CoSn2 (space group I4/mcm), +1.6% biaxial strain in the (100) plane
functional: SevenNet-l3i5 (machine-learned potential)
strain energy E_s: 3.431 meV/atom
mean in-plane stress (negative in compression): 1.792 GPa

V3W5 (space group Im-3m), +2.4% uniaxial strain along [111]
functional: DFT-PBEsol
remark: doubtful
strain energy E_s: 6.631 meV/atom